Calculated properties

1. Sn2S3Te [P-3m1], +0.5% biaxial strain in the (0001) plane: r2SCAN+D3(BJ) strain energy 0.532 meV per atom, mean in-plane normal stress in the tension-positive convention 0.659 GPa
2. CsNa2BiBr6 [R3], -1.2% biaxial strain in the (0001) plane: r2SCAN strain energy 0.855 meV per atom, mean in-plane normal stress in the tension-positive convention -0.328 GPa
3. orthorhombic Ca4SeTe3 [Cmmm], +3% [010] uniaxial strain: r2SCAN strain energy 6.895 meV per atom, σ (uniaxial, tension positive) 2.253 GPa
4. wurtzite magnesium telluride, (0001) plane strained biaxially by -1.5%: r2SCAN strain energy 3.253 meV per atom, mean in-plane normal stress in the tension-positive convention -1.043 GPa
5. monoclinic Br5Li3Tl2 [C2/m], (001) plane strained biaxially by -0.5%: MACE-MPA-0 (machine-learned potential) strain energy 0.160 meV per atom, mean in-plane normal stress in the tension-positive convention -0.175 GPa
6. InAlMo2O8 [P-3m1], +1% biaxial strain in the (0001) plane, other dimensions held: TPSS strain energy 1.380 meV per atom, mean in-plane normal stress in the tension-positive convention 1.704 GPa
7. LiNbO3-type zinc metatitanate [R3c], under uniaxial strain of +1.6% in the [1-100] direction, other dimensions fixed: PBEsol strain energy 2.562 meV per atom, σ (uniaxial, tension positive) 4.933 GPa
8. In4NP3 [R3m], +2% biaxial strain in the (0001) plane: GFN1-xTB (tight binding) strain energy 6.801 meV per atom, mean in-plane normal stress in the tension-positive convention 2.233 GPa